the gas-phase dissociative ionization e⁻ + MoOCl(OH) → MoO(OH) + Cl⁺ + 2 e⁻ was studied in PBE0-D3(BJ)//ωB97X-D3(BJ) (remark: not checked against measurements), where its minimum energy thermochemically required for the reaction at 0 K equals 17.27 eV.
Within B2GP-PLYP-D3(BJ)//ωB97X-D3(BJ), the gas-phase dissociative electron attachment e⁻ + Ru(EtCp)Et → RuEt + EtCp⁻ (remark: not checked against measurements; a species has a lower, rearranged form) is found to have a minimum energy thermochemically required for the reaction at 0 K of 2.87 eV.
Within PBE0-D3(BJ)//ωB97X-D3(BJ), the gas-phase dissociative ionization e⁻ + SiH3Ph → SiH3 + Ph⁺ + 2 e⁻ (remark: not checked against measurements) is found to have a minimum energy thermochemically required for the reaction at 0 K of 12.24 eV.
electron-impact cracking of RuO₂(OH) gas to RuO₂⁺ + OH + 2e⁻ was studied in B2GP-PLYP-D3(BJ)//ωB97X-D3(BJ) (remark: not checked against measurements), where its minimum energy thermochemically required for the reaction at 0 K equals 13.42 eV.